With r2SCAN+rVV10, we obtain for an Al atom (bonded to C and 2 Cl, and to Si of the surface) of intact adsorbed AlMeCl2 on adsorbate-free Si(100) with buckled Si-Si dimers in a p(2×2) arrangement (θ = 0.85 nm⁻²) (remark: at best metastable, as a reacted form is lower) a bond distance R(Al–C) of 1.93 Å, a shortest Al–Cl bond of 2.33 Å, a distance from Al to its farthest bonded Cl neighbor of 2.37 Å, an adsorbate–substrate bond distance d(Al–Si) of 2.43 Å and a height above the topmost non-hydrogen atom of the adsorbate-free surface of 1.9 Å. With r2SCAN+rVV10, we obtain for an Al atom (bonded to 2 C and Cl, and to O of the surface) of intact adsorbed AlMe2Cl on Mo(110) with one threefold-site O atom per two top-layer Mo atoms (2×1 periodicity) (θ = 0.89 nm⁻²) (remark: at best metastable, as a reacted form is lower) a bond distance R(Al–C) of 1.94 Å, a bond distance R(Al–Cl) of 2.43 Å, an adsorbate–substrate bond distance d(Al–O) of 1.83 Å and a height above the topmost non-hydrogen atom of the adsorbate-free surface of 1.9 Å. With r2SCAN+rVV10, we obtain for an Al atom (bonded to 2 C, and to 2 Ru of the surface) of intact adsorbed AlHMe2 on bare RuAl(110) (coverage 1.00 per nm²) (remark: partly dissociated, with a bond stretched by over 18%; at best metastable, as a reacted form is lower) a bond distance R(Al–C) of 1.98 Å, a shortest adsorbate–surface Al–Ru distance of 2.56 Å, a d_max(Al–Ru) to the surface of 2.70 Å and a height above the topmost non-hydrogen atom of the adsorbate-free surface of 2.2 Å. Calculations on an Al atom (bonded to C, and to 2 O of the surface) of intact adsorbed AlMe on hydroxylated α-Al2O3(0001) termination with 15.3 μ-OH/nm² (θ = 0.73 nm⁻²) with r2SCAN+rVV10 (remark: at best metastable, as a reacted form is lower; a bond of the surface opens) yield a bond distance R(Al–C) of 2.03 Å, an adsorbate–substrate bond distance d(Al–O) of 2.05 Å and a height above the topmost non-hydrogen atom of the adsorbate-free surface of 1.8 Å. Calculations on an Al atom (bonded to 3 C, and to O of the surface) of intact adsorbed AlMe3 on (111) facet of MgO, hydroxylated to 13.1 bridging OH per nm² (θ = 1.09 nm⁻²) with r2SCAN+rVV10 yield a bond distance R(Al–C) of 2.00 Å, an adsorbate–substrate bond distance d(Al–O) of 1.90 Å and a height above the topmost non-hydrogen atom of the adsorbate-free surface of 2.2 Å. With r2SCAN+rVV10, we obtain for an Al atom (bonded to C) of gaseous methylaluminium (AlMe) (in the isolated-molecule limit) a bond distance R(Al–C) of 1.98 Å. Calculations on an Al atom (bonded to 2 C, and to O of the surface) of intact adsorbed AlMe3 on surface of dried amorphous SiO2, with exposed Si atoms under strain and 1.4 free OH per square nanometre (θ = 0.69 nm⁻²) with r2SCAN+rVV10 (remark: one small patch, and a learned potential made the glass; the surface is metastable, as it has a lower form; partly dissociated, with a bond stretched by over 18%; at best metastable, as a reacted form is lower) yield a bond distance R(Al–C) of 1.94 Å, an adsorbate–substrate bond distance d(Al–O) of 1.83 Å and a height above the topmost non-hydrogen atom of the adsorbate-free surface of 1.3 Å.